Computed values

r²SCAN with half a core hole run on a-GaZnO (Ga:Zn = 2:1), O atom (neighbours Ga at 1.83 Å (which has 4 O), Ga at 1.85 Å (4 O), Zn at 1.96 Å (4 O)), defect-free, quenched sample 8, 1 eV broadening, energy scale calibrated to ZnO's measured peak (remark: not checked against measurements; a learned potential made the glass) finished: cross section at the 1st of 2 maxima in the O K-edge NEXAFS spectrum = 1.06 Mb, peak absorption cross section at the oxygen K edge (2nd peak out of 2) = 1.02 Mb
rev-vdW-DF2 run on bare (110)-oriented RuO₂ surface, ordered monolayer of the phosphonic acid C12H27O3P (R-PO(OH)2 → RPO3H* + H*, R = dodecyl, H* on a surface anion), 5.1 molecules per nm², 2 per cell (remark: r2SCAN+rVV10's magnetism here may be an artefact; not every molecule is bonded to the surface; protons moved, so the layer isn't quite the equation's product; without spin, though the layer may be magnetic) finished: number of gauche defects in the chains = 0 per cell, average number of bonds to the surface = 1 per molecule, average O–Ru bond length (molecule–surface) = 2.08 Å
HSE run on corundum (alumina), Pt_Al, charge +2, spin 1/2, about C1 symmetry, nucleus: Al with 6 O at 1.84 to 1.97 Å, 3.35 Å from the atom with the most spin finished: e²qQ/h of ²⁷Al = -1.96 MHz, ηQ = 0.37, Voronoi spin population of the atom = -0.003 electrons, s contribution to the site's PAW-sphere spin magnetisation = -0.001 electrons, l = 1 component of the spin population in the atom's PAW sphere = -0.002 electrons, Nd↑ − Nd↓ in the atom's PAW sphere = -0.001 electrons
DD-PBE0 on HSE06 geometries run on rutile TiO2 [P42/mnm], Ni on Ti's site, charge -1, spin 1/2, about C2h symmetry, nucleus: Ni with 6 O at 1.91 to 2.05 Å, part of the defect and with the most spin (remark: transition-metal guests' couplings missed their lab check; the orbital term is left out, and may be large) finished: ⁶¹Ni anisotropic hyperfine interaction constant b (A∥ = a + 2b) = -71.0 MHz
RPBE run on fcc silver, Al_Ag-V_Ag associate, in the lowest form on its migration path (remark: a rival form or path lies close; the same calculation in PBEsol missed its lab check) finished: trace of the relaxation volume tensor = -8.5 Å3
r²SCAN + transition-state theory run on amorphous InGaZnO₄ containing an H_i defect, mean over samples (remark: a learned potential made the glass; the activation energy is too high, to judge by measurements) finished: log₁₀(D / cm² s⁻¹) in charge state +1 at 100 °C = -17.6, log₁₀(D / cm² s⁻¹) in charge state +1 at 200 °C = -14.2, log₁₀(D / cm² s⁻¹) in charge state +1 at 300 °C = -12.0
GGA-PBEsol run on tetragonal copper dialuminide [I4/mcm], In randomly substituted for Al, 6.2 per 100 lattice sites, or 9% of the Al sites finished: RMS atomic displacement from lattice sites = 0.08 Å, peak principal strain w.r.t. the perfect crystal of equal volume, any cell, error up to 2 percentage points = 0.9 %
G0W0@ωB97X-D3(BJ)//ωB97X-D3(BJ) run on gaseous ScS, name: scandium monosulfide (remark: not checked against measurements) finished: vertical ionization energy from occupied level 7 (counted from the HOMO, degenerate levels as one) = 39.3 eV
TASK run on Sn on Zn's site near the interface of amorphous Al2O3 on amorphous InGaZn4O7, 3.7 Å into the amorphous InGaZn4O7 from interface 2, at a site bonded to 5 O (remark: one site in one model; shallow levels aren't counted) finished: lowest-formation-energy charge state across the whole amorphous InGaZn₄O₇ band gap = 2 e
DD-RSH-CAM run on CuAu-ordered GaAlAs₂ [P4̄m2], Pd_Al, an ordered alloy finished: ZPL energy for electron capture by the 0 charge state = 1.18 eV, E_rel (e⁻ capture at q = 0) = 0.23 eV, mean phonon energy ħω for electron capture at q = 0 = 24 meV, lower bound on the Huang–Rhys factor S for electron capture in charge state 0 = 9.5, classical barrier height Eb for radiationless electron capture at defect charge 0 = 1.01 eV, luminescence peak if a centre of charge 0 captures an electron radiatively = 0.95 eV
r²SCAN+rVV10 on rescaled rev-vdW-DF2 geometries run on phosphorus ingress at the (111) face of molybdenum, 1.9 P atoms/nm², from its most stable site on the surface to that 2.15 to 4.3 Å deep (remark: not checked against measurements; run without spin, though it may be magnetic; the saddle leads to a state with a displaced host atom) finished: Ea (overall, without ZPE) = 6.17 eV
HSE run on c-boron nitride, Fe_B, charge 0, spin 5/2, about Td symmetry, nucleus: Fe with 4 N at 1.81 Å, part of the defect and with the most spin finished: Voronoi spin population of the atom = 3.939 electrons, s contribution to the site's PAW-sphere spin magnetisation = 0.016 electrons, l = 1 component of the spin population in the atom's PAW sphere = 0.186 electrons, Nd↑ − Nd↓ in the atom's PAW sphere = 3.688 electrons
r²SCAN+rVV10//rev-vdW-DF2 run on the reaction Zr(C2H5)F3* → ZrF3* + C2H5* on Al-terminated D023-ZrAl3(110) (remark: this method puts whole depositions too far uphill) finished: reaction energy E_rxn, non-interacting separate adsorbates = 0.65 eV
HSE06 on r²SCAN geometries run on SiGe (space group F-43m) doped with 7.3×10²⁰ cm⁻³ V occupying 3.12% of the Ge sublattice, ordered alloy, periodic array of neutral dopants, at the undoped r2SCAN lattice, no spin-orbit coupling (remark: not checked against measurements) finished: average energy of the next-to-lowest majority-spin V d band within the conduction band, from the valence band edge = 1.87 eV, bottom of the second-lowest majority-spin V d level in the conduction band above the valence band edge = 1.87 eV, E_top(second-lowest V d level, majority spin, in CB) − E_VBM = 1.87 eV, occupation of the second-lowest V-d state within the conduction band (majority-spin channel) = 0.0 %, share on V of the second-lowest majority-spin V d level in the conduction band = 43 %
HSE06 ΔSCF on r²SCAN+rVV10 geometries run on α-quartz SiO₂(0001) with a geminal silanol density of 9.7 nm⁻², F atom (bonded to Si; one of 2 alike) of intact adsorbed SiF2, coverage 0.70 per nm² (remark: not checked against measurements) finished: F 1s XPS chemical shift referenced to the F atom bonded to Si in the free SiF₂ molecule = -1.92 eV
r²SCAN+rVV10 run on a bilayer of SnSSe (S-Sn-Se from the bottom) on PtSe2 sliding from AbC AbC to AbC BcA stacking, sites lettered from the bottom, anions in capitals, strained to a common lattice (remark: not checked against measurements) finished: a = 3.711 Å, isotropic in-plane strain imposed on the PtSe₂ layer = 0.63 %, ε_biax of the SnSSe (S-Sn-Se from the bottom) layer = -0.69 %, lone-SnSSe-layer potential step magnitude on this lattice = 0.303 V, change in the electrostatic potential step (top vacuum minus bottom vacuum) = -66.2 mV, switchable vertical polarization in 2D (half the absolute difference in areal dipole density between the two states) = 0.293 pC/m